Formula, Space group, System, Theory, Remark, Defect–defect interaction energy (negative if attractive) [eV]
Mo2Al2B7C, P1, middle pair, HSE, doubtful: it includes the strain energy of another functional's geometry, -0.056
Ta5MoMn2Ga4C4, Cm, close pair, PET-OMat-S (machine-learned potential), -, -0.002